DFT results

CHOH* on PhEt-covered Mo(110) (1.7 PhEt nm⁻²), 1.75 nm² cell, PhEt: ethylbenzene by optB88-vdW//rev-vdW-DF2 (remark: the same calculation in rev-vdW-DF2 missed its lab check on clean surfaces; an adsorbed state may be short-lived; the search may have missed a lower arrangement of the layer; the clean surface's cell may differ in width) -> change in adsorption energy from the clean surface (positive if weaker) 0.09 eV